Relaxed structures from a DFT study of interstitial H in amorphous In-Ti oxide (In:Ti = 5:1)

They can include metastable forms and reference structures, such as a clean host or a free molecule. Learned potentials proposed many of the starting structures, and made any amorphous part.

A periodic cell (HIn50O95Ti10, charge -1), relaxed in HSE06:
156
Lattice="12.6806 0 0 0 12.6806 0 0 0 12.6806" pbc="T T T"
O 9.435 2.276 0.017
In 0.102 3.159 0.139
O 9.038 9.397 0.078
O 3.276 0.305 0.278
In 5.244 1.634 0.448
In 4.836 11.273 0.39
O 2.185 3.125 0.577
In 11.009 8.622 0.627
Ti 3.704 8.05 0.849
O 8.344 12.448 0.812
Ti 12.145 12.178 0.856
O 12.645 1.323 1.143
In 7.487 4.373 1.243
O 0.1 6.999 1.16
O 7.147 2.319 1.311
O 5.397 5.048 1.286
O 2.89 6.375 1.288
Ti 8.736 1.389 1.438
In 10.951 5.854 1.52
O 4.621 9.531 1.495
O 7.345 7.441 1.738
O 1.073 11.831 1.676
O 5.603 12.635 1.682
O 12.018 4.046 1.821
O 11.609 10.309 1.789
In 2.117 1.166 1.856
O 10.659 0.094 2.043
In 3.556 4.35 2.094
O 9.318 4.754 2.078
O 4.164 2.304 2.15
O 10.339 7.648 2.475
O 2.406 8.74 2.458
In 0.853 10.189 2.927
O 8.164 10.364 2.928
In 6.093 6.387 2.983
In 1.428 6.937 2.964
O 1.803 4.778 3.133
O 9.32 1.96 3.203
In 8.472 8.296 3.243
In 10.179 11.002 3.201
In 11.494 1.585 3.293
O 0.833 2.318 3.438
O 7.033 4.581 3.437
In 5.06 0.738 3.507
Ti 0.109 4.197 3.531
O 4.36 7.147 3.602
O 12.277 5.938 3.746
H 6.088 9.232 3.697
In 4.15 9.404 3.659
O 2.923 0.749 3.896
O 12.247 11.587 4.049
O 7.205 0.127 4.055
In 9.195 4.303 4.1
Ti 6.798 11.029 4.07
O 4.977 11.335 4.066
O 0.245 8.61 4.187
O 4.044 4.097 4.34
O 11.19 3.518 4.443
O 9.911 9.172 4.549
O 2.293 10.49 4.53
In 11.192 7.505 4.625
O 7.255 7.245 4.67
In 2.551 2.726 4.795
In 6.015 3.659 5.027
In 8.682 1.103 5.146
O 2.035 6.886 5.149
O 9.736 11.922 5.091
O 9.665 6.053 5.179
O 5.41 1.704 5.355
O 11.452 1.154 5.492
O 8.09 3.171 5.534
In 4.126 6.688 5.634
In 2.677 12.23 5.627
O 0.862 3.879 5.67
Ti 11.808 11.996 5.677
O 3.942 8.813 5.846
In 1.693 8.892 5.751
O 7.098 10.433 5.765
O 5.759 5.426 6.201
In 9.204 10.105 6.249
O 2.763 1.591 6.533
In 11.838 2.88 6.506
In 1.066 5.722 6.548
Ti 7.42 6.851 6.455
O 11.319 10.507 6.631
O 0.806 12.022 6.607
O 11.943 6.941 6.673
O 4.29 11.713 6.845
In 5.382 9.915 6.945
O 8.833 8.009 7.111
O 8.884 1.292 7.223
In 5.171 0.885 7.277
O 3.198 5.792 7.337
In 10.104 6.008 7.259
O 6.116 7.789 7.282
O 8.068 5.407 7.531
O 10.571 3.988 7.711
O 1.094 8.895 7.711
In 8.27 3.262 7.762
O 6.053 2.964 7.921
In 4.94 4.692 8.08
In 0.124 10.688 8.13
O 8.877 10.624 8.188
O 0.153 2.491 8.413
In 2.312 2.138 8.463
O 0.569 5.582 8.597
O 6.645 0.215 8.735
In 8.81 12.609 8.799
In 12.383 7.627 8.864
O 5.869 9.887 8.974
O 4.114 1.235 9.052
In 9.297 8.837 9.115
O 3.118 3.939 9.196
O 10.351 6.91 9.219
O 3.764 7.954 9.348
O 11.685 11.969 9.288
In 2.629 6.156 9.399
In 5.846 7.844 9.42
O 11.38 9.419 9.503
In 12.039 4.216 9.674
O 5.609 5.787 9.686
O 10.031 1.291 9.85
In 12.24 1.058 10.019
In 5.919 1.988 9.982
O 7.91 2.816 9.956
O 1.297 10.793 10.009
O 1.21 7.505 10.328
In 6.102 11.454 10.277
O 7.84 7.902 10.435
In 2.635 9.265 10.393
O 1.719 1.585 10.467
O 10.052 4.401 10.452
O 8.324 11.581 10.598
Ti 9.514 2.661 10.893
Ti 11.993 10.716 10.931
In 9.086 6.16 10.967
O 3.913 10.944 11.105
O 11.665 2.64 11.157
In 2.366 12.394 11.192
In 2.803 3.486 11.279
O 0.65 4.681 11.397
O 3.2 5.585 11.378
O 5.834 0.508 11.457
O 4.936 3.198 11.587
In 5.344 5.456 11.789
O 0.24 12.296 11.781
O 12.409 9.416 11.98
O 7.481 5.327 12.068
O 10.655 11.448 12.111
O 6.626 10.449 12.181
In 1.377 6.557 12.26
O 5.212 7.56 12.339
Ti 8.756 11.181 12.272
O 10.421 6.782 12.392
O 2.546 8.554 12.351
In 7.101 8.465 12.625

A periodic cell (HIn50O95Ti10, charge -1), relaxed in r2SCAN:
156
Lattice="12.6806 0 0 0 12.6806 0 0 0 12.6806" pbc="T T T"
O 9.416 2.265 0.034
In 0.106 3.145 0.137
O 9.118 9.409 0.113
O 3.301 0.327 0.297
In 4.883 11.285 0.433
In 5.227 1.671 0.482
O 2.187 3.113 0.6
In 11.074 8.583 0.624
Ti 12.127 12.163 0.829
O 8.31 12.419 0.864
O 12.605 1.31 1.159
In 7.505 4.377 1.223
O 5.374 4.924 1.169
O 0.093 7.001 1.159
H 5.072 7.329 1.203
Ti 3.536 8.143 1.184
O 7.13 2.318 1.386
O 2.778 6.324 1.414
Ti 8.727 1.381 1.464
In 10.967 5.806 1.483
O 7.509 7.358 1.641
O 4.543 9.639 1.66
O 1.08 11.81 1.677
O 5.629 12.67 1.731
O 12.04 4.008 1.845
O 11.589 10.289 1.815
In 2.102 1.129 1.883
O 10.602 0.048 2.012
In 3.497 4.34 2.017
O 9.363 4.674 2.045
O 4.131 2.314 2.23
O 10.402 7.595 2.48
O 2.265 8.754 2.53
In 5.947 6.488 2.703
In 1.337 6.869 3.005
In 0.751 10.241 2.996
O 8.049 10.261 2.959
O 9.36 1.961 3.213
O 1.806 4.639 3.236
In 10.109 10.962 3.162
In 11.5 1.5 3.272
In 8.521 8.153 3.254
O 7.02 4.755 3.373
In 5.061 0.729 3.54
O 0.805 2.215 3.495
Ti 0.082 4.117 3.582
O 4.361 7.376 3.611
O 12.265 5.894 3.783
In 3.972 9.487 3.788
O 2.942 0.703 3.92
O 5.166 11.146 4.006
O 12.213 11.732 4.04
In 9.194 4.333 4.077
O 7.217 0.262 4.153
O 0.209 8.64 4.244
Ti 6.962 11.164 4.157
O 4.074 4.286 4.361
O 11.164 3.512 4.503
O 9.917 9.174 4.503
O 7.099 7.427 4.641
In 11.191 7.493 4.643
O 2.228 10.535 4.6
In 2.626 2.786 4.767
In 6.048 3.721 4.927
O 9.556 6.131 5.132
O 2.013 6.864 5.112
O 9.636 11.857 5.054
In 8.819 1.173 5.196
O 5.294 1.803 5.326
O 11.215 1.148 5.55
O 8.081 3.215 5.506
In 4.117 6.612 5.544
O 0.866 3.812 5.694
Ti 11.738 12.008 5.707
In 2.597 12.3 5.702
In 1.661 8.849 5.798
O 7.092 10.397 5.816
O 3.91 8.8 5.888
O 5.812 5.459 6.175
In 9.192 10.04 6.25
Ti 7.371 6.884 6.412
O 2.771 1.638 6.535
In 11.817 2.857 6.537
In 1.071 5.671 6.543
O 11.959 6.91 6.642
O 11.337 10.456 6.589
O 0.724 12.128 6.656
O 4.317 11.728 6.757
In 5.364 9.886 7.014
O 8.889 8.012 7.094
In 10.085 6.032 7.242
In 5.168 0.906 7.27
O 8.856 1.34 7.268
O 3.19 5.745 7.266
O 6.154 7.815 7.336
O 8.063 5.432 7.54
O 10.564 4.011 7.714
O 1.089 8.899 7.747
In 8.248 3.309 7.784
O 6.031 2.905 7.904
In 4.924 4.646 7.996
In 0.116 10.692 8.147
O 8.94 10.65 8.179
O 0.131 2.475 8.429
In 2.288 2.142 8.478
O 0.616 5.572 8.606
O 6.627 0.206 8.751
In 8.799 12.617 8.812
In 12.429 7.598 8.887
O 5.891 9.889 9.015
O 4.061 1.155 9.076
In 9.369 8.854 9.102
O 3.119 3.939 9.183
O 10.436 6.884 9.197
O 3.733 7.999 9.195
O 11.665 11.969 9.29
In 2.698 6.167 9.383
In 5.838 7.834 9.544
O 11.44 9.416 9.537
O 5.56 5.72 9.588
In 12.036 4.231 9.674
O 10.024 1.286 9.872
In 5.887 1.963 9.997
O 7.876 2.811 9.958
O 1.341 10.809 10.011
In 12.227 1.055 10.054
In 6.113 11.442 10.319
O 10.045 4.389 10.417
O 1.25 7.51 10.353
O 8.011 7.917 10.386
In 2.694 9.251 10.426
O 1.709 1.633 10.51
O 8.338 11.572 10.607
Ti 9.481 2.667 10.902
In 9.118 6.16 10.925
Ti 12.045 10.72 10.944
O 3.952 10.936 11.145
O 11.645 2.653 11.174
In 2.433 12.429 11.162
In 2.799 3.501 11.276
O 0.67 4.679 11.407
O 3.231 5.596 11.405
O 5.849 0.494 11.511
O 4.923 3.166 11.572
In 5.402 5.468 11.709
O 5.555 7.612 11.655
O 0.277 12.331 11.772
O 7.54 5.236 12.012
O 12.505 9.453 12.042
O 10.693 11.471 12.124
In 1.427 6.56 12.27
O 6.68 10.456 12.253
Ti 8.762 11.181 12.297
O 10.469 6.761 12.36
O 2.682 8.47 12.367
In 7.22 8.428 12.537

A periodic cell (HIn50O95Ti10, charge -1), relaxed in HSE06:
156
Lattice="12.6806 0 0 0 12.6806 0 0 0 12.6806" pbc="T T T"
In 0.117 3.135 0.148
O 9.11 9.422 0.091
O 3.288 0.284 0.305
In 4.874 11.271 0.438
In 5.24 1.649 0.458
O 2.194 3.104 0.576
In 11.05 8.58 0.632
Ti 12.137 12.159 0.849
O 8.345 12.428 0.862
O 12.648 1.298 1.153
In 7.487 4.384 1.232
O 5.367 4.94 1.168
O 0.096 6.976 1.163
H 5.04 7.348 1.216
Ti 3.5 8.141 1.203
O 7.146 2.323 1.345
Ti 8.732 1.395 1.43
O 2.793 6.324 1.447
In 10.958 5.807 1.492
O 7.459 7.429 1.67
O 4.484 9.648 1.66
O 1.061 11.792 1.695
O 5.625 12.665 1.721
O 12.032 4.012 1.834
O 11.58 10.275 1.825
In 2.112 1.115 1.872
O 10.655 0.044 2.027
In 3.508 4.311 2.035
O 9.343 4.685 2.056
O 4.131 2.276 2.167
O 10.384 7.593 2.483
O 2.253 8.732 2.557
In 5.922 6.502 2.706
In 1.342 6.85 3.022
In 0.738 10.223 3.002
O 8.074 10.281 2.986
O 9.351 1.926 3.182
O 1.781 4.64 3.209
In 10.13 10.966 3.186
In 11.492 1.514 3.286
In 8.519 8.174 3.265
O 6.993 4.778 3.368
In 5.053 0.736 3.525
O 0.794 2.227 3.493
Ti 0.073 4.126 3.567
O 4.423 7.42 3.709
O 12.263 5.893 3.779
In 3.96 9.505 3.793
O 2.944 0.697 3.907
O 5.181 11.133 3.987
In 9.187 4.351 4.081
O 12.204 11.681 4.071
O 7.203 0.249 4.159
Ti 6.962 11.167 4.159
O 4.058 4.156 4.264
O 0.201 8.632 4.254
O 11.155 3.494 4.464
O 9.92 9.171 4.524
In 11.189 7.486 4.645
O 2.222 10.539 4.592
O 7.153 7.424 4.678
In 2.578 2.768 4.756
In 6.02 3.733 4.913
O 9.59 6.118 5.137
O 2.048 6.893 5.139
O 9.647 11.874 5.058
In 8.801 1.173 5.17
O 5.313 1.794 5.322
O 8.067 3.212 5.462
O 11.263 1.147 5.556
O 0.839 3.854 5.679
In 4.162 6.773 5.682
Ti 11.747 12.007 5.718
In 2.604 12.303 5.701
In 1.637 8.872 5.795
O 7.095 10.417 5.818
O 3.887 8.892 5.933
O 5.765 5.454 6.16
In 9.189 10.056 6.257
Ti 7.379 6.903 6.427
O 2.673 1.638 6.507
In 11.822 2.873 6.525
In 1.085 5.694 6.544
O 11.957 6.894 6.637
O 11.31 10.495 6.625
O 0.737 12.072 6.65
O 4.339 11.768 6.739
In 5.381 9.936 7.028
O 8.856 8.022 7.1
In 5.236 0.917 7.249
O 8.816 1.325 7.236
In 10.091 6.021 7.24
O 3.196 5.768 7.296
O 6.104 7.808 7.311
O 8.06 5.437 7.497
In 8.262 3.31 7.742
O 10.511 3.985 7.657
O 1.054 8.891 7.734
O 6.072 2.94 7.893
In 4.932 4.651 8.001
O 8.937 10.647 8.192
In 0.109 10.679 8.161
O 0.137 2.505 8.431
In 2.307 2.149 8.463
O 0.604 5.574 8.602
O 6.639 0.197 8.752
In 8.795 12.622 8.803
In 12.427 7.595 8.901
O 4.12 1.242 8.992
O 5.885 9.89 9.023
In 9.373 8.846 9.099
O 3.103 3.946 9.191
O 10.438 6.884 9.179
O 3.722 7.988 9.233
O 11.707 11.964 9.319
In 2.692 6.159 9.403
In 5.826 7.835 9.542
O 11.433 9.412 9.542
O 5.553 5.726 9.589
In 12.076 4.225 9.699
O 10.046 1.294 9.831
O 7.908 2.804 9.944
In 12.254 1.059 10.037
In 5.913 1.975 9.98
O 1.329 10.763 10.038
In 6.126 11.441 10.329
O 10.079 4.386 10.411
O 1.242 7.483 10.367
O 8.03 7.9 10.376
O 1.741 1.567 10.463
In 2.689 9.231 10.455
O 8.344 11.602 10.623
Ti 9.507 2.659 10.868
In 9.127 6.148 10.932
Ti 12.045 10.708 10.956
O 11.675 2.636 11.174
O 3.936 10.925 11.156
In 2.391 12.378 11.207
In 2.823 3.491 11.274
O 0.682 4.664 11.417
O 3.235 5.585 11.415
O 5.83 0.502 11.475
O 4.935 3.159 11.558
O 5.586 7.606 11.644
In 5.409 5.477 11.71
O 0.273 12.3 11.792
O 7.544 5.245 12.027
O 12.465 9.439 12.043
O 10.695 11.468 12.131
In 1.431 6.535 12.287
O 6.67 10.465 12.251
Ti 8.784 11.195 12.293
O 10.446 6.757 12.382
O 2.668 8.447 12.384
In 7.222 8.444 12.532
O 9.42 2.246 12.67

A periodic cell (HIn50O95Ti10, charge -1), relaxed in r2SCAN:
156
Lattice="12.6806 0 0 0 12.6806 0 0 0 12.6806" pbc="T T T"
O 9.524 2.286 0.067
In 0.102 3.145 0.112
O 9.045 9.326 0.135
O 3.302 0.358 0.261
In 4.911 11.387 0.325
In 5.263 1.724 0.492
O 2.195 3.152 0.592
In 11.033 8.596 0.609
Ti 3.71 8.116 0.788
Ti 12.139 12.156 0.833
O 8.312 12.502 0.763
O 12.643 1.315 1.135
O 0.102 7.002 1.139
O 5.325 5.011 1.194
O 7.153 2.479 1.268
In 7.427 4.641 1.326
O 2.924 6.451 1.341
Ti 8.681 1.461 1.439
O 4.516 9.672 1.447
In 10.954 5.816 1.499
O 5.652 0.021 1.711
O 1.1 11.817 1.669
O 12.029 4.005 1.818
O 7.286 7.226 1.767
O 11.643 10.274 1.784
In 2.116 1.148 1.869
O 10.66 0.056 2.025
In 3.528 4.364 2.023
O 9.341 4.697 2.058
O 4.149 2.332 2.233
H 5.979 9.3 2.42
O 10.33 7.613 2.452
O 2.448 8.723 2.526
In 1.373 6.925 2.926
In 0.819 10.194 2.941
O 8.226 10.392 2.854
O 1.83 4.753 3.138
In 11.486 1.587 3.228
O 9.319 1.972 3.203
In 5.869 6.561 3.225
In 8.437 8.27 3.187
In 10.208 10.98 3.199
O 0.844 2.274 3.443
O 6.1 9.123 3.372
In 5.08 0.752 3.546
Ti 0.117 4.162 3.536
O 7.018 4.686 3.475
O 12.268 5.918 3.714
In 3.988 9.637 3.667
O 2.93 0.72 3.926
Ti 6.886 11.054 4.049
O 7.262 0.149 4.078
In 9.185 4.294 4.091
O 5.035 11.366 4.105
O 12.248 11.618 4.051
O 0.247 8.584 4.177
O 11.202 3.515 4.443
O 4.04 4.181 4.495
O 9.899 9.14 4.509
In 11.176 7.477 4.614
O 2.215 10.533 4.598
In 2.587 2.718 4.793
O 7.359 7.255 4.761
In 6.064 3.651 5.027
O 2.056 6.82 5.05
O 9.714 11.858 5.121
In 8.779 1.108 5.188
O 9.709 6.002 5.207
O 5.42 1.705 5.381
In 4.134 6.437 5.397
O 11.285 1.151 5.463
O 8.123 3.164 5.568
O 0.882 3.827 5.662
O 3.984 8.708 5.659
In 1.725 8.808 5.743
O 7.113 10.376 5.731
Ti 11.76 11.993 5.689
In 2.626 12.266 5.698
In 9.206 10.022 6.245
O 5.87 5.377 6.281
In 11.84 2.839 6.495
In 1.103 5.678 6.528
Ti 7.422 6.803 6.506
O 2.85 1.594 6.566
O 11.357 10.433 6.587
O 12.001 6.942 6.659
O 0.739 12.152 6.659
In 5.372 9.837 6.889
O 4.268 11.651 6.855
O 8.899 7.973 7.149
In 5.144 0.847 7.307
O 8.911 1.3 7.28
O 3.224 5.788 7.26
In 10.14 5.991 7.276
O 6.137 7.795 7.3
O 8.131 5.372 7.663
O 1.165 8.915 7.712
In 8.249 3.246 7.825
O 10.664 3.989 7.758
O 6.02 2.888 7.974
In 4.94 4.657 8.07
In 0.128 10.694 8.118
O 8.884 10.612 8.169
O 0.164 2.425 8.389
In 2.303 2.116 8.484
O 0.621 5.557 8.585
O 6.647 0.198 8.763
In 12.419 7.619 8.821
In 8.841 12.575 8.82
O 5.881 9.876 8.934
O 4.05 1.109 9.133
In 9.334 8.839 9.121
O 3.136 3.932 9.175
O 10.415 6.887 9.237
O 3.772 7.971 9.296
O 11.618 11.951 9.262
In 2.66 6.163 9.353
In 5.857 7.844 9.425
O 11.414 9.41 9.479
In 12.025 4.207 9.636
O 5.578 5.781 9.682
O 10.014 1.262 9.897
In 12.22 1.032 10.017
In 5.893 1.925 10.021
O 7.869 2.8 10.037
O 1.317 10.851 9.967
O 1.234 7.526 10.285
In 2.64 9.293 10.343
In 6.12 11.403 10.266
O 10.029 4.376 10.439
O 7.863 7.909 10.407
O 1.691 1.65 10.518
O 8.333 11.514 10.604
Ti 9.504 2.647 10.936
In 9.115 6.154 10.909
Ti 11.98 10.715 10.928
O 11.665 2.645 11.129
O 3.947 10.943 11.066
In 2.433 12.445 11.128
In 2.778 3.498 11.268
O 0.639 4.692 11.383
O 3.174 5.611 11.375
O 5.829 0.436 11.535
O 4.916 3.177 11.563
In 5.314 5.458 11.768
O 0.241 12.307 11.753
O 12.446 9.395 11.959
O 7.459 5.567 12.089
O 10.65 11.396 12.134
In 1.359 6.589 12.212
O 6.68 10.364 12.221
O 5.184 7.616 12.293
O 2.491 8.589 12.326
Ti 8.693 11.135 12.316
O 10.456 6.752 12.359
In 7.185 8.283 12.581

A periodic cell (HIn50O95Ti10, charge -1), relaxed in HSE06:
156
Lattice="12.6806 0 0 0 12.6806 0 0 0 12.6806" pbc="T T T"
O 9.492 2.27 0.014
In 0.107 3.14 0.106
O 9.026 9.356 0.129
O 3.28 0.334 0.291
In 4.904 11.381 0.341
In 5.248 1.728 0.475
O 2.197 3.151 0.563
In 11.002 8.609 0.614
Ti 3.715 8.109 0.8
O 8.343 12.502 0.785
Ti 12.156 12.151 0.864
O 12.669 1.31 1.121
O 0.118 6.974 1.133
O 7.148 2.478 1.248
O 5.325 4.986 1.174
In 7.419 4.633 1.324
Ti 8.666 1.48 1.408
O 2.954 6.459 1.36
In 10.953 5.825 1.504
O 4.527 9.658 1.453
O 5.64 0.044 1.694
O 1.082 11.812 1.705
O 12.036 4.021 1.797
O 7.28 7.273 1.782
O 11.64 10.263 1.798
In 2.113 1.159 1.874
In 3.533 4.363 2.015
O 10.726 0.04 2.063
O 9.332 4.711 2.061
O 4.139 2.334 2.215
H 5.965 9.29 2.449
O 10.333 7.62 2.457
O 2.452 8.724 2.537
In 1.381 6.922 2.919
O 8.236 10.386 2.906
In 0.816 10.18 2.958
O 1.825 4.752 3.109
In 11.482 1.595 3.247
O 9.308 1.94 3.167
In 8.455 8.272 3.209
In 10.22 10.975 3.222
In 5.894 6.577 3.251
O 0.841 2.29 3.433
O 6.09 9.127 3.399
In 5.066 0.747 3.536
Ti 0.12 4.172 3.51
O 7.014 4.694 3.47
O 12.274 5.915 3.701
In 3.983 9.632 3.681
O 2.927 0.728 3.923
O 7.236 0.126 4.104
In 9.189 4.308 4.087
Ti 6.877 11.04 4.066
O 5.037 11.362 4.066
O 12.243 11.552 4.098
O 0.262 8.567 4.184
O 11.202 3.5 4.403
O 4.028 4.172 4.492
O 9.913 9.135 4.538
In 11.192 7.473 4.619
O 2.221 10.528 4.606
In 2.573 2.723 4.787
O 7.385 7.252 4.778
In 6.054 3.671 5.02
O 2.059 6.819 5.058
O 9.723 11.876 5.125
In 8.753 1.103 5.162
O 9.748 5.992 5.196
O 5.412 1.723 5.362
In 4.125 6.433 5.393
O 11.344 1.15 5.468
O 8.119 3.161 5.528
O 0.868 3.857 5.641
O 3.986 8.716 5.675
In 1.736 8.805 5.743
O 7.104 10.382 5.745
Ti 11.763 11.988 5.707
In 2.617 12.273 5.695
O 5.859 5.39 6.282
In 9.202 10.038 6.257
O 2.781 1.598 6.541
In 11.86 2.85 6.482
In 1.104 5.686 6.535
Ti 7.421 6.814 6.518
O 11.323 10.477 6.639
O 12.002 6.933 6.663
O 0.745 12.108 6.662
O 4.287 11.676 6.815
In 5.366 9.851 6.902
O 8.894 7.971 7.15
O 8.87 1.295 7.249
In 5.178 0.855 7.276
O 3.224 5.79 7.268
In 10.148 5.988 7.268
O 6.155 7.81 7.314
O 8.142 5.367 7.612
O 10.686 3.993 7.737
O 1.138 8.905 7.693
In 8.235 3.244 7.788
O 6.042 2.925 7.954
In 4.941 4.672 8.077
In 0.133 10.68 8.134
O 8.875 10.608 8.189
O 0.18 2.438 8.386
In 2.321 2.12 8.474
O 0.618 5.564 8.584
O 6.644 0.196 8.755
In 12.415 7.616 8.831
In 8.816 12.586 8.809
O 5.834 9.89 8.951
O 4.102 1.182 9.05
In 9.338 8.823 9.112
O 3.126 3.941 9.176
O 10.41 6.882 9.232
O 3.771 7.961 9.33
O 11.668 11.942 9.3
In 2.654 6.163 9.359
In 5.854 7.853 9.425
O 11.405 9.402 9.485
In 12.034 4.2 9.628
O 5.578 5.793 9.685
O 10.033 1.272 9.843
In 12.242 1.039 9.997
In 5.903 1.936 10.002
O 7.89 2.785 10.001
O 1.311 10.803 9.995
O 1.23 7.513 10.291
In 6.114 11.417 10.275
O 10.04 4.375 10.441
O 7.864 7.909 10.41
In 2.648 9.278 10.375
O 1.72 1.59 10.485
O 8.321 11.57 10.623
Ti 9.518 2.64 10.893
In 9.117 6.149 10.929
Ti 11.978 10.705 10.941
O 11.678 2.632 11.119
O 3.921 10.948 11.099
In 2.373 12.397 11.202
In 2.785 3.496 11.257
O 0.642 4.678 11.372
O 3.174 5.605 11.376
O 5.801 0.455 11.511
O 4.912 3.171 11.545
In 5.318 5.465 11.769
O 0.239 12.271 11.782
O 12.408 9.382 11.962
O 7.462 5.539 12.09
O 10.644 11.393 12.131
In 1.361 6.572 12.208
O 6.668 10.389 12.213
O 5.192 7.612 12.318
O 2.5 8.562 12.341
Ti 8.709 11.163 12.309
O 10.433 6.764 12.383
In 7.169 8.325 12.596
